[r2SCAN on r2SCAN+rVV10 geometries] bare β-Si3N4(10-10), surface Si atom (bonded to 3 N, and to N of the adsorbate; 0.4 Å above the adsorbate-free surface's top heavy atom; Si-N 1.69 to 1.82 Å, Si-adsorbate N 1.72 Å) beside reacted Hf(NMe2)4 (split into C6H17HfN3 (on N and Si), H (on N) and C2H6N (on Si)), coverage 0.76 per nm² (remark: other products may be lower): Bader charge on Si in the ground state = 3.08 e, Bader charge on core-ionised Si, counting the hole's positive charge = 3.02 e
[r2SCAN on r2SCAN+rVV10 geometries] OH-terminated β-Ga2O3(010) with 5.8 terminal and 5.8 bridging hydroxyls per nm², Si atom (in C3H9Si; bonded to 3 C, and to O of the surface) of reacted SiMe3Cl (split into C3H9Si (on O) and Cl (on Ga)), surface coverage 0.73 nm⁻² (remark: other products may be lower): Bader charge on Si in the ground state = 2.88 e, Bader charge on core-ionised Si, counting the hole's positive charge = 2.15 e, change in adsorbate Bader electron population from the ground state to the core-hole state (overestimates electron transfer) = 0.21
[r2SCAN on r2SCAN+rVV10 geometries] pristine Si0.5Ge0.5(100) with buckled dimers in a p(2×2) arrangement, surface Si atom (bonded to 3 Ge, and to C of the adsorbate; 0.4 Å below the adsorbate-free surface's top heavy atom) beside reacted GaEt3 (split into C4H10Ga (on Ge) and C2H5 (on Si)), surface coverage 0.82 nm⁻² (remark: one random arrangement of the alloy; other products may be lower): Bader charge on Si in the ground state = 1.03 e, Bader charge on core-ionised Si, counting the hole's positive charge = -0.02 e
[r2SCAN on r2SCAN+rVV10 geometries] AlN(10-10) fully covered with Al-NH2 and N-H groups (one NH2 per top Al, one H per top N), Si atom (bonded to 4 Cl, and to 2 N of the surface) of intact adsorbed SiCl4, surface coverage 1.08 nm⁻²: Bader charge on Si in the ground state = 2.90 e, Bader charge on core-ionised Si, counting the hole's positive charge = 2.19 e, change in adsorbate Bader electron population from the ground state to the core-hole state (overestimates electron transfer) = 0.51